crystal & symmetry & case & method & remark & E_b of interstitial O to the vacancy (no ZPE, E_b > 0 for attraction) [eV] & trapping energy of interstitial oxygen at the vacancy (positive if trapping is favourable, including r2SCAN zero-point energy) [eV] \\
\hline
TiRu & Pm-3m & one O atom captured by the Ru monovacancy, O with 1 Ru and 4 Ti neighbors & RPBE on rescaled r2SCAN geometries & not checked against measurements & 2.39 & 2.38 \\
Mo2C & Pbcn & O trapped at a vacancy of C, O next to 6 Mo & PBEsol on rescaled r2SCAN geometries & not checked against measurements; the lowest interstitial has a host atom off its site, which may take a high barrier to reach; in the undisturbed crystal it would dissolve less, bind to vacancies more strongly and perhaps move faster & 1.45 & 1.49 \\